Computed values

Zr4Sr4O11 (Amm2) by DFT-PBEsol => median energy of the optical transitions 4.352 eV
BiMgRbCl6 (P312) by HSE06+BSE => median energy of the optical transitions 7.418 eV
Ba2BiSbO6 (R-3), -1% biaxial strain in the (0001) plane by DFT-r2SCAN => median energy of the optical transitions 7.727 eV, energy relative to the unstrained cell 2.417 meV/atom, mean in-plane stress, positive in tension -2.263 GPa
TeSe3O8 (Pm), +2% uniaxial strain along [010], other dimensions held by rev-vdW-DF2 => median energy of the optical transitions 6.063 eV, energy relative to the unstrained cell 1.662 meV/atom, uniaxial stress, positive in tension 2.176 GPa
Al4Ga2P5As (P3m1), -1.5% biaxial strain in the (0001) plane by DFT-PBEsol => median energy of the optical transitions 4.528 eV, energy relative to the unstrained cell 5.662 meV/atom, mean in-plane stress, positive in tension -2.905 GPa
GeCl3 (R-3), at 1 GPa by G0W0+BSE => median energy of the optical transitions 10.87 eV
BaSrLaBiO6 (Cm), on the lattice of BaSrLaTaO6 by DFT-r2SCAN => median energy of the optical transitions 8.283 eV
PbS (Cmcm), at 8 GPa by DFT (LDA) => median energy of the optical transitions 2.830 eV